DFT results

| crystal | symmetry | case | theory | remark | result | experiment |
|---|---|---|---|---|---|---|
| trigonal Hf$_3$Sn$_2$S$_7$Se$_3$ | P3m1, #156 | P on the Se site (PSe) (site 3 of 3), 1 in every 9 substituted | r2SCAN+D3(BJ) | doubtful: the moment doesn't fit the electron count, so bands are partly filled on this k-mesh | net μ$_{spin}$ per cell 0.750 μB; highest spin moment of any atom 0.173 μB | - |
| MgPd4Zn2Ga | P4/mmm | neutral Ga-on-Zn antisite (next to 4 Mg and 8 Pd), 32-atom cell | r2SCAN+rVV10 | - | D(E) averaged from about 0.4 eV below to about 0.4 eV above E$_F$ 0.299 states/eV per atom | - |
| K2VCl3F | Immm | (010) surface, 12.2 Å film | HSE12s | not the ground state | highest spin moment of any atom 2.452 μB | - |
| Ag2ZnSnTe4 | I-42m | - | HSE06 | - | calculated maximum bandgap in the neighbourhood of the Fermi energy 0.414 eV; calculated energy separation between the highest filled and lowest empty states 0.414 eV | - |
| trigonal Fe$_7$Co$_2$ | P$\bar{3}$m1, #164 | (0001) surface plane, slab thickness = 7.3 Å | r2SCAN | - | work function Φ 3.71 eV | - |
| hexagonal Zr$_5$Ga$_4$ | P6$_3$/mcm, #193 | Ta on the Zr site (TaZr) (14-fold site), 1 in every 20 substituted | r2SCAN | - | D(E) averaged from about 0.4 eV below to about 0.4 eV above E$_F$ 0.824 states/eV per atom | - |
| stannite CZTS | - | Y on the Sn site (YSn), 1 in every 4 substituted | PBEsol | - | lattice constant a 5.398 angstrom; lattice constant c 10.78 angstrom; average bond length at the dopant site (4 nearest neighbors) 2.566 angstrom; volumetric strain based on volume per atom 0.991 % | - |
| orthorhombic Zr$_2$ZnN | Cmcm, #63 | (001) surface plane, slab thickness = 8.8 Å | r2SCAN | - | γ$_{surf}$ 1.71 J/m2 | - |
| (100)-oriented ClMoO$_5$PRb surface | P4/nmm | 12.9 Å thick film | SOGGA | - | ionisation energy 4.95 eV | - |
| monoclinic Pt$_2$AgIrCu$_4$Al$_{12}$ | Cm, #8 | - | SevenNet-l3i5 (machine-learned potential) | - | E$_{form}$ -0.49 eV atom⁻¹ | - |
| monoclinic ordered MgGeP$_{0.5}$Sb$_{0.5}$As | C2, #5 | - | PBEsol | - | calculated band gap E$_g$ 0.65 eV | - |
| orthorhombic Pb$_2$GeSe$_4$ | Ama2, #40 | - | r2SCAN | - | density 6.641 g/cm³; ⟨d$_{NN}$⟩ 2.550 angstrom; lattice constant a 10.15 angstrom; unit-cell parameter b 10.41 angstrom; lattice constant c 7.599 angstrom; mean interatomic distance between lead and its 8 nearest neighbouring atoms 3.291 angstrom | Pb2GeSe4 (α, monoclinic, P21/c): density = 6.74 g/cm³ (calculated from X-ray cell) |